Computed values

crystal; space group; method; result
NaMg2CoH8; P-3m1; r²SCAN; "electric field gradient (EFG) V_zz at sodium nuclei 0.77 ×10²¹ V/m²; (V_xx − V_yy)/V_zz at the Na site 0.00; magnitude of C_Q(Na) 1.92 MHz; highest Na NQR frequency 0.962 MHz; electric field gradient (EFG) V_zz at magnesium nuclei -1.85 ×10²¹ V/m²; (V_xx − V_yy)/V_zz at the Mg site 0.00"
SSb2Sc3; P-3m1; r²SCAN; "electric field gradient (EFG) V_zz at antimony nuclei -0.89 ×10²¹ V/m²; (V_xx − V_yy)/V_zz at the Sb site 0.00; magnitude of C_Q(Sb) 11.7 MHz; highest Sb NQR frequency 3.52 MHz; electric field gradient (EFG) V_zz at sulfur nuclei -2.53 ×10²¹ V/m²; (V_xx − V_yy)/V_zz at the S site 0.00"
Al3AuCa3Sn2; P-62m; r²SCAN; "electric field gradient (EFG) V_zz at calcium nuclei -0.89 ×10²¹ V/m²; (V_xx − V_yy)/V_zz at the Ca site 0.09; magnitude of C_Q(Ca) 0.883 MHz; highest Ca NQR frequency 0.189 MHz; electric field gradient (EFG) V_zz at aluminum nuclei -1.09 ×10²¹ V/m²; (V_xx − V_yy)/V_zz at the Al site 0.21"
Ga2Sc5Te; I4/mcm; r²SCAN; "electric field gradient (EFG) V_zz at gallium nuclei 4.92 ×10²¹ V/m²; (V_xx − V_yy)/V_zz at the Ga site 0.48; magnitude of C_Q(Ga) 20.3 MHz; highest Ga NQR frequency 10.5 MHz; electric field gradient (EFG) V_zz at tellurium nuclei 4.63 ×10²¹ V/m²; (V_xx − V_yy)/V_zz at the Te site 0.00"
BaK2Nb2O7; I4/mmm; r²SCAN; "electric field gradient (EFG) V_zz at potassium nuclei -0.35 ×10²¹ V/m²; (V_xx − V_yy)/V_zz at the K site 0.00; magnitude of C_Q(K) 0.505 MHz; highest K NQR frequency 0.253 MHz; electric field gradient (EFG) V_zz at barium nuclei 2.94 ×10²¹ V/m²; (V_xx − V_yy)/V_zz at the Ba site 0.00"
Br8Co2CsLa; R-3; r2SCAN+U+rVV10; "electric field gradient (EFG) V_zz at cesium nuclei 2.21 ×10²¹ V/m²; (V_xx − V_yy)/V_zz at the Cs site 0.00; magnitude of C_Q(Cs) 0.183 MHz; highest Cs NQR frequency 0.039 MHz; electric field gradient (EFG) V_zz at lanthanum nuclei -1.47 ×10²¹ V/m²; (V_xx − V_yy)/V_zz at the La site 0.00"
Pu2Rb3Se6Th; C2/m; r2SCAN+rVV10; "electric field gradient (EFG) V_zz at thorium nuclei 9.35 ×10²¹ V/m²; (V_xx − V_yy)/V_zz at the Th site 0.13; magnitude of C_Q(Th) 703 MHz; highest Th NQR frequency 210 MHz"
BiPSb; P-1; r2SCAN+rVV10; "electric field gradient (EFG) V_zz at bismuth nuclei -19.4 ×10²¹ V/m²; (V_xx − V_yy)/V_zz at the Bi site 0.56; magnitude of C_Q(Bi) 197 MHz; highest Bi NQR frequency 32.1 MHz; electric field gradient (EFG) V_zz at antimony nuclei 9.56 ×10²¹ V/m²; (V_xx − V_yy)/V_zz at the Sb site 0.83"